First-principles data

Within r²SCAN, SnFe8Zr3 in P-4m2 is found to have a density of 7.86 g/cm³, an energy relative to the most stable decomposition products of 32 meV/atom, an E_coh per atom of 4.99 eV per atom and a D(E_F) of 0.38 per eV per atom. Mg2SbI in I-42d was studied in r2SCAN+rVV10, where its density equals 3.47 g/cm³, its energy relative to the most stable decomposition products equals 149 meV/atom and its E_coh per atom equals 2.59 eV per atom. lithium tetrafluoroaluminate in Cmc2_1 was studied in r²SCAN, where its density equals 2.81 g/cm³ and its E_coh per atom equals 5.05 eV per atom. Hg3Ca5O4Br8 in Pm was studied in r2SCAN+rVV10, where its density equals 5.06 g/cm³, its energy relative to the most stable decomposition products equals 32 meV/atom and its E_coh per atom equals 3.73 eV per atom. FeCu2Ca3N4 in P-4m2 was studied in GGA-PBEsol, where its density equals 4.39 g/cm³ and its D(E_F) equals 0.42 per eV per atom. PbNbS2 in P-6m2 was studied in GGA-PBEsol, where its density equals 7.10 g/cm³ and its D(E_F) equals 0.31 per eV per atom. Tl5Rh3Sr in P6/mmm was studied in r²SCAN, where its density equals 10.66 g/cm³, its E_coh per atom equals 3.28 eV per atom and its D(E_F) equals 0.505 per eV per atom. PdLaSi2P in I4mm was studied in r²SCAN, where its density equals 6.08 g/cm³, its E_coh per atom equals 4.90 eV per atom and its D(E_F) equals 0.243 per eV per atom. Within r2SCAN+rVV10, ScAg3F12 in R-3 is found to have a density of 4.56 g/cm³ and an E_coh per atom of 3.42 eV per atom. Within r2SCAN+rVV10, YLuTe3 in R-3 is found to have a density of 6.27 g/cm³, an energy relative to the most stable decomposition products of 47 meV/atom and an E_coh per atom of 4.86 eV per atom. Within r²SCAN, BiIn2Na in Fm-3m is found to have a density of 6.59 g/cm³, an E_coh per atom of 2.16 eV per atom and a D(E_F) of 0.154 per eV per atom. Within r2SCAN+rVV10, Cs2AgSbBr6 in P-3m1 is found to have a density of 4.73 g/cm³, an energy relative to the most stable decomposition products of 12 meV/atom and an E_coh per atom of 2.87 eV per atom. hydrogen iodide in P-42_1c was studied in r2SCAN+rVV10, where its density equals 3.79 g/cm³ and its E_coh per atom equals 1.88 eV per atom. As measured, HI (phase not stated) has a density of 3.58 g/cm³ (corrected to 0 K). Within r²SCAN, LuSI in Pmmn is found to have a density of 5.42 g/cm³, an energy relative to the most stable decomposition products of -25 meV/atom and an E_coh per atom of 4.86 eV per atom. In experiments on LuSI (hexagonal), the density is 5.7 g/cm³ (X-ray density). AlZnPS in R3m was studied in GGA-PBE, where its density equals 3.15 g/cm³, its energy relative to the most stable decomposition products equals -9 meV/atom and its E_coh per atom equals 3.51 eV per atom. AlBe2AgS4 in R3m was studied in r²SCAN, where its density equals 3.57 g/cm³, its energy relative to the most stable decomposition products equals 45 meV/atom and its E_coh per atom equals 4.26 eV per atom. Bi2Mg4RbTe in P4/mmm was studied in r2SCAN+rVV10, where its density equals 4.66 g/cm³, its E_coh per atom equals 2.42 eV per atom and its D(E_F) equals 0.203 per eV per atom. Ruddlesden–Popper TiLaNaO4 was studied in r²SCAN, where its density equals 4.91 g/cm³, its energy relative to the most stable decomposition products equals 2 meV/atom and its E_coh per atom equals 6.25 eV per atom. Within r²SCAN, rock-salt tantalum carbide in Fm-3m is found to have a density of 14.43 g/cm³, an energy relative to the most stable decomposition products of -32 meV/atom, an E_coh per atom of 8.47 eV per atom and a D(E_F) of 0.30 per eV per atom. As measured, it has a density of 14.5 g/cm³ (fcc) and a cohesive energy of 8.49 eV per atom (NaCl type). Within r²SCAN, molybdenum triboride in R-3m is found to have a density of 6.29 g/cm³, an energy relative to the most stable decomposition products of 36 meV/atom and a D(E_F) of 0.27 per eV per atom. cubic barium titanate was studied in r2SCAN+rVV10, where its density equals 6.13 g/cm³, its energy relative to the most stable decomposition products equals 5 meV/atom and its E_coh per atom equals 6.62 eV per atom. Experimentally, BaTiO3 (Pm-3m) has a density of 6.017 g/cm³ (cubic, above 393 K). Al3YC3 in P6_3/mmc was studied in r2SCAN+rVV10, where its density equals 3.92 g/cm³, its energy relative to the most stable decomposition products equals -82 meV/atom and its E_coh per atom equals 5.98 eV per atom. Pb2IBr2Cl in Pmc2_1 was studied in r2SCAN+rVV10, where its density equals 6.62 g/cm³, its energy relative to the most stable decomposition products equals 14 meV/atom and its E_coh per atom equals 3.06 eV per atom. Within r²SCAN, Au2PtTh6 in P-62m is found to have a density of 13.31 g/cm³, an energy relative to the most stable decomposition products of 39 meV/atom, an E_coh per atom of 5.91 eV per atom and a D(E_F) of 1.10 per eV per atom.